{"compound": "LaCuFeO₆", "space_group": "P1, no. 1", "method": "r²SCAN+U and HSE06", "electronic permittivity": 4.67, "ionic permittivity": 6.68, "refractive index": 2.16, "birefringence": 0.291, "reflectance below the gap": 0.135, "electronic polarisability [Å³ per formula unit]": 16.4}
{"compound": "θ-Al₂O₃", "system": "Al 2p core-level photoemission, reference: aluminium, in space group 225", "method": "r²SCAN", "binding energy from the valence band top [eV]": 72.25, "binding energy shift [eV]": -0.45, "initial state part of the shift [eV]": -3.06, "screening part of the shift [eV]": 2.61}